RPBE run on individual molybdenum atom adsorbed on Cu(111) with 1/4 ML of molybdenum embedded in the first atomic layer (remark: the same calculation in r2SCAN+rVV10 missed its lab check on metal adatoms; functionals disagree on its spin; the added element's arrangement is assumed) finished: adatom adsorption energy, E_ads = E(slab+atom) − E(slab) − E(atom) = -3.854 eV
r2SCAN+rVV10 run on isolated S adatom on the clean (010) surface of NiSi (space group Pnma, shortest axis b) (remark: not checked against measurements; probably depends on the cell's size; the thin slab distorts; the surface is metastable, as it has a lower form) finished: adatom adsorption energy, E_ads = E(slab+atom) − E(slab) − E(atom) = -5.287 eV
PBEsol run on a single Mg adatom on monolayer 1T-HfS2 (remark: the same calculation in r2SCAN+rVV10 missed its lab check on metal adatoms) finished: adatom adsorption energy, E_ads = E(slab+atom) − E(slab) − E(atom) = -1.750 eV
PBEsol run on a single Au adatom on monolayer MoTe2 (remark: the same calculation in r2SCAN+rVV10 missed its lab check on metal adatoms) finished: adatom adsorption energy, E_ads = E(slab+atom) − E(slab) − E(atom) = -1.488 eV
r2SCAN+rVV10 run on single Sb_ad on clean Al2O3(0001) (α phase) (remark: not checked against measurements) finished: adatom adsorption energy, E_ads = E(slab+atom) − E(slab) − E(atom) = -1.100 eV
RPBE run on single Co adatom on the Mo_0.75Ru_0.25 top layer of Mo(110) (remark: the same calculation in r2SCAN+rVV10 missed its lab check on metal adatoms; functionals disagree on its spin; the added element's arrangement is assumed) finished: adatom adsorption energy, E_ads = E(slab+atom) − E(slab) − E(atom) = -3.915 eV
PBEsol run on isolated W adatom on Ti(0001) (remark: the same calculation in r2SCAN+rVV10 missed its lab check on metal adatoms; the program warned about an electronic state; functionals disagree on its spin) finished: adatom adsorption energy, E_ads = E(slab+atom) − E(slab) − E(atom) = -6.806 eV
PBEsol run on isolated Pb adatom on Rh(111) (remark: the same calculation in r2SCAN+rVV10 missed its lab check on metal adatoms) finished: adatom adsorption energy, E_ads = E(slab+atom) − E(slab) − E(atom) = -4.669 eV
RPBE run on a single Al adatom on V(110) (remark: the same calculation in r2SCAN+rVV10 missed its lab check on metal adatoms; the slab's magnetism may be an artefact) finished: adatom adsorption energy, E_ads = E(slab+atom) − E(slab) − E(atom) = -3.202 eV
HSE06+D3(BJ)//r2SCAN+rVV10 run on individual silicon adatom on the surface of monolayer 1T-PtS2 (remark: not checked against measurements) finished: adatom adsorption energy, E_ads = E(slab+atom) − E(slab) − E(atom) = -2.188 eV
HSE06+D3(BJ)//r2SCAN+rVV10 run on individual hydrogen adatom on the surface of monolayer 1T-PtSe2 (remark: not checked against measurements) finished: adatom adsorption energy, E_ads = E(slab+atom) − E(slab) − E(atom) = -1.290 eV
rev-vdW-DF2 run on individual iridium adatom on the surface of monolayer 1T-HfSe2 (remark: the same calculation in r2SCAN+rVV10 missed its lab check on metal adatoms) finished: adatom adsorption energy, E_ads = E(slab+atom) − E(slab) − E(atom) = -5.416 eV
PBEsol run on single Zn_ad on Si(111) with all top-layer Si atoms singly F-terminated (remark: the same calculation in r2SCAN+rVV10 missed its lab check on metal adatoms; an idealized termination) finished: adatom adsorption energy, E_ads = E(slab+atom) − E(slab) − E(atom) = -0.032 eV
rev-vdW-DF2 run on isolated Ti adatom on the bare RuAl(110) surface (remark: the same calculation in r2SCAN+rVV10 missed its lab check on metal adatoms) finished: adatom adsorption energy, E_ads = E(slab+atom) − E(slab) − E(atom) = -6.086 eV
HSE06+D3(BJ)//r2SCAN+rVV10 run on Cu monomer on monolayer WS2 (remark: the same calculation in r2SCAN+rVV10 missed its lab check on metal adatoms) finished: adatom adsorption energy, E_ads = E(slab+atom) − E(slab) − E(atom) = -1.093 eV
RPBE run on one Co atom adsorbed on the Pt(111) slab with an applied equibiaxial tensile strain of 3% (remark: the same calculation in r2SCAN+rVV10 missed its lab check on metal adatoms; the program warned about an electronic state) finished: adatom adsorption energy, E_ads = E(slab+atom) − E(slab) − E(atom) = -3.669 eV
PBEsol run on isolated Si adatom on Nb(110) (remark: not checked against measurements) finished: adatom adsorption energy, E_ads = E(slab+atom) − E(slab) − E(atom) = -5.390 eV
r2SCAN+rVV10 run on isolated Ti adatom on the bare ZrN(100) surface (remark: this method missed its lab check on metal adatoms; the program warned about an electronic state) finished: adatom adsorption energy, E_ads = E(slab+atom) − E(slab) − E(atom) = -3.137 eV
rev-vdW-DF2 run on a single B adatom on bare β-Mo2N(001) (remark: not checked against measurements) finished: adatom adsorption energy, E_ads = E(slab+atom) − E(slab) − E(atom) = -6.912 eV
RPBE run on isolated Bi adatom on Pd(100) (remark: the same calculation in r2SCAN+rVV10 missed its lab check on metal adatoms; the slab's magnetism may be an artefact) finished: adatom adsorption energy, E_ads = E(slab+atom) − E(slab) − E(atom) = -4.058 eV
r2SCAN+rVV10 run on isolated Hf adatom on Ag(111) (remark: this method missed its lab check on metal adatoms; functionals disagree on its spin) finished: adatom adsorption energy, E_ads = E(slab+atom) − E(slab) − E(atom) = -3.046 eV
RPBE run on one tungsten adatom on a 1×1 commensurate copper overlayer two atomic layers thick on Ir(111) (remark: the same calculation in r2SCAN+rVV10 missed its lab check on metal adatoms; the adatom is metastable, as it's lower once it enters or rearranges the surface; it's partly embedded in the top layer; functionals disagree on its spin; the added element's arrangement is assumed) finished: adatom adsorption energy, E_ads = E(slab+atom) − E(slab) − E(atom) = -2.916 eV
r2SCAN+rVV10 run on a single S adatom on W(110) (remark: not checked against measurements) finished: adatom adsorption energy, E_ads = E(slab+atom) − E(slab) − E(atom) = -6.609 eV
PBEsol run on a single In adatom on bare AlN(10-10) (remark: the same calculation in r2SCAN+rVV10 missed its lab check on metal adatoms) finished: adatom adsorption energy, E_ads = E(slab+atom) − E(slab) − E(atom) = -2.052 eV